Relaxed structures from a DFT study of Al(CH3)3 adsorbed on Al-terminated Al3Ta(110) precovered with 7.2 Br per nm²

They can include metastable forms and reference structures, such as a clean host or a free molecule. Learned potentials proposed many of the starting structures, and made any amorphous part.

A slab (Al67Br10C3H9Ta18), relaxed in rev-vdW-DF2 with the first 48 atoms held:
107
Lattice="10.8783 0 0 -2.7196 12.8247 0 0 0 27.5" pbc="T T F"
Al 1.36 2.138 6
Al 4.079 2.138 6
Al 6.799 2.138 6
Al 9.518 2.138 6
Al -1.36 6.412 6
Al 1.36 6.412 6
Al 4.079 6.412 6
Al 6.799 6.412 6
Al -1.36 10.687 6
Al 1.36 10.687 6
Al 4.079 10.687 6
Al 6.799 10.687 6
Al 0 0 7.36
Ta 2.72 0 7.36
Al 5.439 0 7.36
Ta 8.159 0 7.36
Ta 0 4.275 7.36
Al 2.72 4.275 7.36
Ta 5.439 4.275 7.36
Al 8.159 4.275 7.36
Al 0 8.55 7.36
Ta 2.72 8.55 7.36
Al 5.439 8.55 7.36
Ta 8.159 8.55 7.36
Al 1.36 2.138 8.72
Al 4.079 2.138 8.72
Al 6.799 2.138 8.72
Al 9.518 2.138 8.72
Al -1.36 6.412 8.72
Al 1.36 6.412 8.72
Al 4.079 6.412 8.72
Al 6.799 6.412 8.72
Al -1.36 10.687 8.72
Al 1.36 10.687 8.72
Al 4.079 10.687 8.72
Al 6.799 10.687 8.72
Ta 0 0 10.079
Al 2.72 0 10.079
Ta 5.439 0 10.079
Al 8.159 0 10.079
Al 0 4.275 10.079
Ta 2.72 4.275 10.079
Al 5.439 4.275 10.079
Ta 8.159 4.275 10.079
Ta 0 8.55 10.079
Al 2.72 8.55 10.079
Ta 5.439 8.55 10.079
Al 8.159 8.55 10.079
Al 4.046 2.113 11.424
Al 6.776 2.13 11.408
Al 9.522 2.148 11.378
Al 1.348 6.423 11.407
Al 4.079 6.41 11.447
Al 6.814 6.401 11.417
Al -1.365 10.68 11.388
Al 1.379 10.694 11.413
Al 4.113 10.71 11.442
Al -1.358 6.413 11.45
Al 1.358 2.133 11.607
Al 6.799 10.695 11.604
Ta 5.427 4.262 12.705
Ta 2.735 8.555 12.713
Ta 8.145 0.077 12.756
Ta -0.009 4.324 12.802
Ta 8.169 8.504 12.789
Ta 0.011 12.757 12.77
Al 8.151 4.288 12.935
Al 0.005 8.554 12.932
Al 8.157 12.822 12.866
Al 2.724 4.309 12.979
Al 5.443 8.522 13
Al 2.72 12.809 12.952
Al 9.554 2.147 14.03
Al 4.196 2.209 14.089
Al 6.859 2.169 14.097
Al 6.766 6.323 14.11
Al 1.379 6.51 14.08
Al 3.959 10.586 14.141
Al -1.413 10.672 14.054
Al 1.292 10.662 14.116
Al 4.082 6.413 14.239
Al 9.508 6.415 14.251
Al 0.757 3.521 15.224
Al 7.379 9.265 15.218
Br 5.8 11.713 15.247
Br 2.334 1.175 15.288
H 4.088 5.04 16.241
Br 7.859 5.617 16.242
Br 0.265 7.167 16.236
Br 5.762 1.891 16.275
C 3.999 6.132 16.314
Br 2.403 10.815 16.304
Br 9.883 2.075 16.484
H 3.01 6.58 16.48
Br -1.744 10.718 16.496
H 4.867 6.691 16.687
Br 6.158 8.808 17.155
Br 1.717 3.913 17.504
H 5.384 3.754 18.419
Al 3.532 5.568 18.354
H 1.806 7.483 18.722
C 4.925 4.45 19.135
C 2.613 7.008 19.298
H 5.726 5.098 19.529
H 3.344 7.795 19.553
H 4.538 3.86 19.98
H 2.183 6.648 20.246

A slab (Al67Br10C3H9Ta18), relaxed in rev-vdW-DF2 with the first 48 atoms held:
107
Lattice="10.8783 0 0 -2.7196 12.8247 0 0 0 27.5" pbc="T T F"
Al 1.36 2.138 6
Al 4.079 2.138 6
Al 6.799 2.138 6
Al 9.518 2.138 6
Al -1.36 6.412 6
Al 1.36 6.412 6
Al 4.079 6.412 6
Al 6.799 6.412 6
Al -1.36 10.687 6
Al 1.36 10.687 6
Al 4.079 10.687 6
Al 6.799 10.687 6
Al 0 0 7.36
Ta 2.72 0 7.36
Al 5.439 0 7.36
Ta 8.159 0 7.36
Ta 0 4.275 7.36
Al 2.72 4.275 7.36
Ta 5.439 4.275 7.36
Al 8.159 4.275 7.36
Al 0 8.55 7.36
Ta 2.72 8.55 7.36
Al 5.439 8.55 7.36
Ta 8.159 8.55 7.36
Al 1.36 2.138 8.72
Al 4.079 2.138 8.72
Al 6.799 2.138 8.72
Al 9.518 2.138 8.72
Al -1.36 6.412 8.72
Al 1.36 6.412 8.72
Al 4.079 6.412 8.72
Al 6.799 6.412 8.72
Al -1.36 10.687 8.72
Al 1.36 10.687 8.72
Al 4.079 10.687 8.72
Al 6.799 10.687 8.72
Ta 0 0 10.079
Al 2.72 0 10.079
Ta 5.439 0 10.079
Al 8.159 0 10.079
Al 0 4.275 10.079
Ta 2.72 4.275 10.079
Al 5.439 4.275 10.079
Ta 8.159 4.275 10.079
Ta 0 8.55 10.079
Al 2.72 8.55 10.079
Ta 5.439 8.55 10.079
Al 8.159 8.55 10.079
Al 4.065 2.162 11.432
Al 6.81 2.157 11.426
Al 1.364 6.39 11.429
Al 4.087 6.405 11.394
Al 6.796 6.434 11.45
Al 9.514 6.417 11.416
Al -1.343 10.691 11.41
Al 6.787 10.696 11.408
Al 1.348 2.146 11.462
Al 9.53 2.144 11.458
Al 1.365 10.648 11.592
Al 4.075 10.658 11.584
Ta 5.447 4.308 12.719
Ta 2.731 8.43 12.692
Ta 8.159 8.58 12.736
Ta 2.727 0.04 12.766
Ta 8.155 0.04 12.758
Ta -0.007 4.271 12.753
Al 5.444 8.559 12.938
Al 2.72 12.823 12.878
Al 0.001 0.046 12.974
Al 2.714 4.307 12.967
Al 8.16 4.293 12.951
Al 0.007 8.549 12.967
Al 4.106 2.186 14.133
Al 6.775 2.186 14.124
Al -1.324 6.404 14.109
Al 4.074 6.412 14.096
Al -1.359 10.712 14.083
Al 6.792 10.715 14.08
Al 1.351 6.41 14.207
Al 1.388 2.176 14.276
Al 9.497 2.17 14.275
Al 6.803 6.42 14.295
Br 2.745 9.838 15.022
Al 1.019 11.872 15.02
Al 4.418 11.895 15.02
Br 0.033 1.298 16.204
Br 7.701 2.725 16.297
Br 3.173 2.911 16.264
Br 8.537 6.291 16.291
Br 5.093 6.801 16.268
Br -0.556 10.642 16.501
Br 6.021 10.739 16.52
Br 1.378 6.724 16.573
Br 2.694 12.722 16.715
H -0.423 3.948 17.665
C -0.421 4.149 18.749
H 9.409 4.308 19.047
H 3.081 4.591 18.986
H -1.006 7.63 19.056
H -0.067 3.226 19.238
Al 0.733 5.695 19.175
H 3.249 6.286 19.497
C 2.632 5.381 19.61
H 0.579 8.272 19.551
C -0.108 7.417 19.658
H 2.733 5.053 20.66
H -0.432 7.398 20.714

A slab (Al67Br10C3H9Ta18), relaxed in rev-vdW-DF2 with the first 48 atoms held:
107
Lattice="10.8783 0 0 -2.7196 12.8247 0 0 0 27.5" pbc="T T F"
Al 1.36 2.138 6
Al 4.079 2.138 6
Al 6.799 2.138 6
Al 9.518 2.138 6
Al -1.36 6.412 6
Al 1.36 6.412 6
Al 4.079 6.412 6
Al 6.799 6.412 6
Al -1.36 10.687 6
Al 1.36 10.687 6
Al 4.079 10.687 6
Al 6.799 10.687 6
Al 0 0 7.36
Ta 2.72 0 7.36
Al 5.439 0 7.36
Ta 8.159 0 7.36
Ta 0 4.275 7.36
Al 2.72 4.275 7.36
Ta 5.439 4.275 7.36
Al 8.159 4.275 7.36
Al 0 8.55 7.36
Ta 2.72 8.55 7.36
Al 5.439 8.55 7.36
Ta 8.159 8.55 7.36
Al 1.36 2.138 8.72
Al 4.079 2.138 8.72
Al 6.799 2.138 8.72
Al 9.518 2.138 8.72
Al -1.36 6.412 8.72
Al 1.36 6.412 8.72
Al 4.079 6.412 8.72
Al 6.799 6.412 8.72
Al -1.36 10.687 8.72
Al 1.36 10.687 8.72
Al 4.079 10.687 8.72
Al 6.799 10.687 8.72
Ta 0 0 10.079
Al 2.72 0 10.079
Ta 5.439 0 10.079
Al 8.159 0 10.079
Al 0 4.275 10.079
Ta 2.72 4.275 10.079
Al 5.439 4.275 10.079
Ta 8.159 4.275 10.079
Ta 0 8.55 10.079
Al 2.72 8.55 10.079
Ta 5.439 8.55 10.079
Al 8.159 8.55 10.079
Al 4.088 2.149 11.427
Al 1.361 2.154 11.434
Al 6.788 2.151 11.377
Al 1.373 6.396 11.404
Al 4.082 6.393 11.434
Al 6.783 6.43 11.414
Al -1.357 10.696 11.41
Al 6.79 10.696 11.411
Al 9.52 2.153 11.46
Al -1.356 6.435 11.455
Al 1.353 10.627 11.572
Al 4.073 10.639 11.56
Ta 0.001 4.306 12.721
Ta 2.727 8.421 12.706
Ta 8.151 8.586 12.716
Ta 2.726 0.018 12.762
Ta 8.148 0.007 12.757
Ta 5.442 4.313 12.837
Al 2.718 12.776 12.843
Al 2.705 4.298 12.936
Al 5.431 8.591 12.92
Al 8.193 4.324 13.025
Al -0.006 8.539 12.964
Al -0.011 0.065 13.075
Al 6.931 2.09 13.948
Al 3.921 2.086 14.107
Al 1.271 2.22 14.15
Al 1.317 6.388 14.119
Al 6.858 6.508 14.109
Al -1.364 10.694 14.084
Al 6.815 10.692 14.087
Al 9.541 2.208 14.229
Al -1.361 6.437 14.242
Al 4.089 6.483 14.267
Br 2.721 9.837 15.03
Al 1.018 11.869 15.032
Al 4.439 11.894 15.048
Br 5.591 3.301 15.632
Br 2.473 5.988 16.241
Br 5.838 6.928 16.26
Br 2.268 2.265 16.362
Br -0.564 10.697 16.518
Br 6.025 10.72 16.519
Br 9.181 1.865 16.593
Br -1.21 6.671 16.569
Br 2.737 12.704 16.742
H 7.527 4.778 17.962
H 0.103 4.509 18.387
H 6.502 3.501 18.679
C 7.4 4.122 18.838
Al 9.009 3.026 19.181
H 0.721 3.136 19.338
C -0.093 3.875 19.267
H 7.841 0.723 19.55
H 9.603 0.544 19.732
H 7.181 4.784 19.694
C 8.751 1.214 19.931
H -0.012 4.531 20.152
H 8.642 1.27 21.029

A slab (Al67Br10C3H9Ta18), relaxed in rev-vdW-DF2 with the first 48 atoms held:
107
Lattice="10.8783 0 0 -2.7196 12.8247 0 0 0 27.5" pbc="T T F"
Al 1.36 2.138 6
Al 4.079 2.138 6
Al 6.799 2.138 6
Al 9.518 2.138 6
Al -1.36 6.412 6
Al 1.36 6.412 6
Al 4.079 6.412 6
Al 6.799 6.412 6
Al -1.36 10.687 6
Al 1.36 10.687 6
Al 4.079 10.687 6
Al 6.799 10.687 6
Al 0 0 7.36
Ta 2.72 0 7.36
Al 5.439 0 7.36
Ta 8.159 0 7.36
Ta 0 4.275 7.36
Al 2.72 4.275 7.36
Ta 5.439 4.275 7.36
Al 8.159 4.275 7.36
Al 0 8.55 7.36
Ta 2.72 8.55 7.36
Al 5.439 8.55 7.36
Ta 8.159 8.55 7.36
Al 1.36 2.138 8.72
Al 4.079 2.138 8.72
Al 6.799 2.138 8.72
Al 9.518 2.138 8.72
Al -1.36 6.412 8.72
Al 1.36 6.412 8.72
Al 4.079 6.412 8.72
Al 6.799 6.412 8.72
Al -1.36 10.687 8.72
Al 1.36 10.687 8.72
Al 4.079 10.687 8.72
Al 6.799 10.687 8.72
Ta 0 0 10.079
Al 2.72 0 10.079
Ta 5.439 0 10.079
Al 8.159 0 10.079
Al 0 4.275 10.079
Ta 2.72 4.275 10.079
Al 5.439 4.275 10.079
Ta 8.159 4.275 10.079
Ta 0 8.55 10.079
Al 2.72 8.55 10.079
Ta 5.439 8.55 10.079
Al 8.159 8.55 10.079
Al 4.071 2.154 11.424
Al 6.814 2.158 11.432
Al 1.37 6.385 11.406
Al 4.078 6.399 11.431
Al 6.785 6.439 11.415
Al -1.353 10.7 11.407
Al 6.789 10.7 11.407
Al 1.349 2.143 11.459
Al 9.531 2.145 11.461
Al -1.357 6.426 11.451
Al 1.356 10.643 11.591
Al 4.078 10.651 11.577
Ta 5.441 4.301 12.715
Ta 2.725 8.423 12.703
Ta 8.149 8.593 12.726
Ta 2.726 0.039 12.754
Ta 8.155 0.035 12.758
Ta -0.002 4.269 12.756
Al 2.719 4.294 12.937
Al 5.431 8.554 12.944
Al 2.724 12.822 12.879
Al 0 0.037 12.966
Al 8.165 4.302 12.998
Al -0.006 8.542 12.964
Al 4.111 2.19 14.12
Al 6.781 2.199 14.134
Al 1.313 6.395 14.114
Al 6.838 6.42 14.11
Al -1.345 10.706 14.082
Al 6.797 10.701 14.077
Al 9.511 6.408 14.219
Al 1.381 2.163 14.274
Al 9.485 2.169 14.267
Al 4.099 6.403 14.275
Br 2.716 9.839 15.026
Al 1.019 11.917 15.029
Al 4.431 11.895 15.022
Br -0.039 1.275 16.185
Br 3.167 2.674 16.298
Br 7.705 2.907 16.279
Br 2.389 6.174 16.27
Br 5.826 6.792 16.274
Br -1.288 7.012 16.534
Br 6.022 10.718 16.512
Br -0.562 10.768 16.529
Br 2.757 12.727 16.716
H 0.157 4.028 17.482
C 0.166 4.19 18.572
H 7.574 4.908 18.751
H 1.223 4.263 18.876
H -0.253 3.278 19.028
Al -0.876 5.798 19.058
H 1.008 7.593 19.113
C 8.076 5.601 19.445
H 7.535 6.56 19.409
H -0.532 8.321 19.631
C 0.083 7.409 19.685
H 7.932 5.192 20.461
H 0.382 7.287 20.741

A slab (Al67Br10C3H9Ta18), relaxed in rev-vdW-DF2 with the first 48 atoms held:
107
Lattice="10.8783 0 0 -2.7196 12.8247 0 0 0 27.5" pbc="T T F"
Al 1.36 2.138 6
Al 4.079 2.138 6
Al 6.799 2.138 6
Al 9.518 2.138 6
Al -1.36 6.412 6
Al 1.36 6.412 6
Al 4.079 6.412 6
Al 6.799 6.412 6
Al -1.36 10.687 6
Al 1.36 10.687 6
Al 4.079 10.687 6
Al 6.799 10.687 6
Al 0 0 7.36
Ta 2.72 0 7.36
Al 5.439 0 7.36
Ta 8.159 0 7.36
Ta 0 4.275 7.36
Al 2.72 4.275 7.36
Ta 5.439 4.275 7.36
Al 8.159 4.275 7.36
Al 0 8.55 7.36
Ta 2.72 8.55 7.36
Al 5.439 8.55 7.36
Ta 8.159 8.55 7.36
Al 1.36 2.138 8.72
Al 4.079 2.138 8.72
Al 6.799 2.138 8.72
Al 9.518 2.138 8.72
Al -1.36 6.412 8.72
Al 1.36 6.412 8.72
Al 4.079 6.412 8.72
Al 6.799 6.412 8.72
Al -1.36 10.687 8.72
Al 1.36 10.687 8.72
Al 4.079 10.687 8.72
Al 6.799 10.687 8.72
Ta 0 0 10.079
Al 2.72 0 10.079
Ta 5.439 0 10.079
Al 8.159 0 10.079
Al 0 4.275 10.079
Ta 2.72 4.275 10.079
Al 5.439 4.275 10.079
Ta 8.159 4.275 10.079
Ta 0 8.55 10.079
Al 2.72 8.55 10.079
Ta 5.439 8.55 10.079
Al 8.159 8.55 10.079
Al 4.071 2.155 11.423
Al 6.815 2.16 11.43
Al 1.37 6.384 11.406
Al 4.079 6.399 11.431
Al 6.786 6.439 11.413
Al -1.354 10.698 11.409
Al 6.788 10.7 11.41
Al 1.35 2.144 11.456
Al 9.531 2.148 11.46
Al -1.358 6.424 11.458
Al 1.354 10.641 11.592
Al 4.079 10.651 11.578
Ta 5.442 4.303 12.716
Ta 2.723 8.423 12.704
Ta 8.147 8.588 12.724
Ta 2.724 0.038 12.759
Ta 8.156 0.039 12.763
Ta 0.002 4.263 12.752
Al 2.721 4.291 12.932
Al 5.429 8.555 12.941
Al 2.723 12.815 12.88
Al 0 0.041 12.975
Al 8.168 4.307 12.986
Al -0.007 8.537 12.965
Al 4.113 2.187 14.115
Al 6.78 2.194 14.125
Al 1.31 6.388 14.114
Al 6.834 6.426 14.11
Al -1.352 10.697 14.083
Al 6.795 10.698 14.079
Al 9.508 6.419 14.25
Al 1.379 2.165 14.265
Al 9.495 2.178 14.273
Al 4.095 6.403 14.275
Br 2.725 9.84 15.023
Al 1.02 11.901 15.03
Al 4.434 11.906 15.031
Br -0.036 1.162 16.23
Br 3.137 2.674 16.284
Br 7.749 2.905 16.254
Br 2.39 6.162 16.267
Br 5.822 6.807 16.272
Br -0.549 10.689 16.505
Br 6.014 10.706 16.511
Br -1.28 6.667 16.574
Br 2.748 12.729 16.722
H -0.564 4.15 18.339
H 1.19 3.999 18.581
H 2.478 0.916 18.797
H 8.289 1.519 18.99
C 0.208 3.69 18.976
H 6.325 12.73 19.012
Al 0.015 1.736 19.101
H -1.302 12.363 19.191
C 1.607 0.604 19.396
C 9.117 0.93 19.413
H 0.107 4.152 19.974
H 1.915 0.672 20.455
H 8.932 0.853 20.499

A slab (Al66Br10Ta18), relaxed in rev-vdW-DF2 with the first 48 atoms held:
94
Lattice="10.8783 0 0 -2.7196 12.8247 0 0 0 27.5" pbc="T T F"
Al 1.36 2.138 6
Al 4.079 2.138 6
Al 6.799 2.138 6
Al 9.518 2.138 6
Al -1.36 6.412 6
Al 1.36 6.412 6
Al 4.079 6.412 6
Al 6.799 6.412 6
Al -1.36 10.687 6
Al 1.36 10.687 6
Al 4.079 10.687 6
Al 6.799 10.687 6
Al 0 0 7.36
Ta 2.72 0 7.36
Al 5.439 0 7.36
Ta 8.159 0 7.36
Ta 0 4.275 7.36
Al 2.72 4.275 7.36
Ta 5.439 4.275 7.36
Al 8.159 4.275 7.36
Al 0 8.55 7.36
Ta 2.72 8.55 7.36
Al 5.439 8.55 7.36
Ta 8.159 8.55 7.36
Al 1.36 2.138 8.72
Al 4.079 2.138 8.72
Al 6.799 2.138 8.72
Al 9.518 2.138 8.72
Al -1.36 6.412 8.72
Al 1.36 6.412 8.72
Al 4.079 6.412 8.72
Al 6.799 6.412 8.72
Al -1.36 10.687 8.72
Al 1.36 10.687 8.72
Al 4.079 10.687 8.72
Al 6.799 10.687 8.72
Ta 0 0 10.079
Al 2.72 0 10.079
Ta 5.439 0 10.079
Al 8.159 0 10.079
Al 0 4.275 10.079
Ta 2.72 4.275 10.079
Al 5.439 4.275 10.079
Ta 8.159 4.275 10.079
Ta 0 8.55 10.079
Al 2.72 8.55 10.079
Ta 5.439 8.55 10.079
Al 8.159 8.55 10.079
Al 4.046 2.105 11.446
Al 6.777 2.134 11.413
Al 9.521 2.152 11.391
Al 1.349 6.425 11.44
Al 4.08 6.412 11.403
Al 6.809 6.4 11.439
Al -1.362 10.672 11.392
Al 1.382 10.691 11.413
Al 4.112 10.72 11.447
Al -1.36 6.412 11.455
Al 1.354 2.121 11.597
Al 6.803 10.703 11.595
Ta 5.409 4.263 12.728
Ta 2.749 8.561 12.728
Ta 8.15 0.087 12.77
Ta -0.006 4.328 12.775
Ta 8.164 8.496 12.774
Ta 0.007 12.737 12.772
Al 2.704 4.269 12.947
Al 8.149 4.301 12.934
Al 0.009 8.524 12.934
Al 5.454 8.556 12.949
Al 8.158 12.822 12.878
Al 5.439 0 12.955
Al 4.079 6.412 14.045
Al 6.878 2.173 14.116
Al 9.595 2.186 14.059
Al -1.437 10.637 14.06
Al 1.279 10.65 14.117
Al 4.205 2.234 14.162
Al 6.741 6.354 14.165
Al 1.417 6.47 14.167
Al 3.952 10.591 14.162
Al -1.36 6.412 14.276
Al 0.855 3.588 15.172
Al 7.305 9.232 15.175
Br 2.356 1.116 15.264
Br 5.796 11.712 15.265
Br 7.946 5.549 16.2
Br 0.21 7.279 16.199
Br 5.757 1.954 16.29
Br 2.398 10.872 16.291
Br 10.046 2.214 16.522
Br -1.887 10.618 16.521
Br 2.305 4.335 16.844
Br 5.856 8.496 16.85
